Ti2AlN (space group P63/mmc), interstitial F, most stable site, F next to 3 Al and 2 Ti
functional: DFT-r2SCAN
shortest F-Al interatomic distance: 2.05 angstrom
shortest F-Ti interatomic distance: 2.23 angstrom
distance from F to the nearest ideal Al lattice site: 1.72 angstrom